Simulation summary

At the GGA-PBEsol level, Cr2N (space group P-3m1) shows a net magnetization of 0.00 Bohr magnetons per atom. According to r2SCAN+U, Sr2VWO6 (space group I4/m) has a net magnetization of 0.00 Bohr magnetons per atom. According to r²SCAN, AgBiCr2O8 (space group I-4) has a theoretical density of 6.10 g/cm³, an E_compound − E_competing phases of -21 meV atom⁻¹ and an atomization energy per atom of 4.44 eV/atom. According to r2SCAN+rVV10, Cs2PdBr4 (space group I4/mmm) has a mean atomic volume of 40.8 Å³ per atom.